With r2SCAN+rVV10, we obtain for a surface Hf atom (bonded to 6 O, and to O of the adsorbate; 3.3 Å below the adsorbate-free surface's top heavy atom) beside intact adsorbed Si(OEt)4 on amorphous HfO2 with 6.7 OH per nm² (coverage 0.84 per nm²) (remark: one small patch, and a learned potential made the glass; a bond of the surface opens) a shortest Hf–O bond length of 1.98 angstrom, a longest Hf–O bond of 2.39 angstrom and a surface–adsorbate Hf–O bond length of 2.25 angstrom.